Calculated properties

Al3NAs2 [I-4m2], +4.5% biaxial strain in the (001) plane by r2SCAN (remark: without LO-TO splitting) => highest-frequency Γ mode without LO–TO splitting 473 cm^-1
ZnPdTi2 [I4/mmm] by r2SCAN => ρλ figure of merit for basal-plane transport 5.686 10⁻¹⁶ Ω m², ρ × λ parallel to the c axis 8.275 10⁻¹⁶ Ω m²
AgWZr [P4/nmm] by rev-vdW-DF2 => theoretical E_gap 0.0 eV
PtSnS2Te2 [P3m1], +2% biaxial strain in the (0001) plane, other dimensions held by r2SCAN+D3(BJ) => electronic density of states near the Fermi level (within about 0.2 eV) 0.265 states/eV per atom, energy relative to the unstrained structure 9.092 meV atom⁻¹, mean in-plane stress (negative in compression) 2.692 GPa
IrBaGe3 [I4mm] by HSE06 => theoretical E_gap 0.0 eV
HfCrAg [P4/nmm], on the lattice of HfNbAg by r2SCAN => average nearest-neighbor distance ⟨d_NN⟩ 2.857 angstrom, Cr-site bond length averaged over the 14 nearest neighbours 3.033 angstrom
MoCu2Al [P63/mmc] by PBEsol => magnetic moment per atom 0.2 μ_B/atom
AgSr2O2Br [R-3m] by r2SCAN => frequency of the lowest Γ-point optical mode (negative values denote imaginary frequencies) 53.89 cm^-1, relative permittivity ε_r (electronic contribution, averaged over directions) 3.631, static refractive index n(0) averaged over directions 1.905, optical birefringence (extraordinary minus ordinary) -0.021
SnIn2TeO8 [Cmmm], at 2 GPa by MACE-MPA-0+D3(BJ) (machine-learned potential) => atomic volume 13 Å^3/atom
GaCl2I [C2/m], at 6 GPa by DD-RSH-CAM => theoretical E_gap 5.1 eV
TiAg3F7 [Cm] by HSE06 (remark: without LO-TO splitting) => highest-frequency Γ mode without LO–TO splitting 562 cm^-1
SnSi3S8 [P-4] by WC (remark: doubtful: it includes the strain energy of another functional's geometry) => ΔH_f -0.6 eV per atom
Al3Ba2Si [P-6m2] by r2SCAN => electronic density of states near the Fermi level (within about 0.2 eV) 0.592 states/eV per atom, direction-averaged ω_p 3.029 eV, intraband plasma energy for polarisation parallel to the basal plane 3.631 eV, Drude ħω_p (c-axis component) 1.074 eV, direction-averaged ρλ 24.14 10⁻¹⁶ Ω m², ρλ figure of merit for basal-plane transport 16.97 10⁻¹⁶ Ω m²
LiTl2GaF6 [P-3m1] by HSE06+BSE => lowest direct exciton binding energy 0.829 eV, optical gap (lowest bright exciton) 5.235 eV, refractive index at λ = 589 nm from the Bethe–Salpeter equation 1.884
La6Al2CO [Fm-3m] by PET-OMAD-S (machine-learned potential) => G_Hill 26.76 GPa, E_VRH 69.92 GPa, highest phonon frequency at q = 0 for the cell used in the calculation 350.8 cm^-1, Poisson's ratio from the Hill-averaged bulk and shear moduli 0.306, isotropic aggregate V_P 4.068 km s⁻¹, transverse elastic wave velocity in the polycrystal 2.150 km s⁻¹
Pb4S2SeTe [Cm] by MS0 (remark: doubtful) => electron effective mass 0.14 m_0
Ru6Nb2B [Fm-3m] by r2SCAN => cell length a 7.902 angstrom, calculated density 10.81 g/cm^3, average nearest-neighbor distance ⟨d_NN⟩ 2.220 angstrom
Al3PAsSb [P3m1], +1.6% biaxial strain in the (11-20) plane by r2SCAN => energy relative to the unstrained structure 5.788 meV atom⁻¹, mean in-plane stress (negative in compression) 2.371 GPa
MgCO3 [P321] by BLYP => theoretical direct band gap 5.381 eV
Mg4AsSe2Cl [I4/mmm] by r2SCAN+rVV10 => hole effective mass (harmonic mean over directions) 0.564 m_0
Al4CdP4Te [R3m] by PBEsol => atomic volume 23 Å^3/atom
PtAg8 [I4/mmm] by HSE06 => ΔH_f 0.0 eV per atom
In3NAsSb [P3m1], +0.5% uniaxial strain along [1-100] by r2SCAN => mean transverse normal strain -0.183 %
Sc2SeS [R3m] by MS2 => ΔH_f -1.9 eV per atom